Computed values

Calculations on the reaction Si3H8* → SiH3SiHSiH3* + H* on Ni-terminated δ-Ni2Si(100) (axes b < a < c) precovered with 2.9 PF3 per nm² (slab area 1.05 × 10⁻¹⁴ cm² per cell) with harmonic transition-state theory on rev-vdW-DF2 (remark: this method missed its lab check on clean surfaces' barriers; the layer rearranges into a higher form than its reference, and a lower one may exist; an adsorbate has partly split) yield a log10 of the backward rate constant in site⁻¹ s⁻¹ at 300 °C and unit coverages of 9.1.

Calculations on the reaction SiH2I2* → SiH2I* + I* on Ru/Si-terminated CsCl-type RuSi(110) precovered with 6.2 CO per nm² (0.97 nm² cell) with harmonic transition-state theory on optB88-vdW//rev-vdW-DF2 (remark: the same calculation in rev-vdW-DF2 missed its lab check on clean surfaces' barriers; the saddle has no imaginary mode on a rigid slab) yield a log10 of the backward rate constant in site⁻¹ s⁻¹ at 300 °C and unit coverages of -6.9 and a log10 of the reactive sticking probability at 300 °C, assuming no blocking by the layer of -7.5.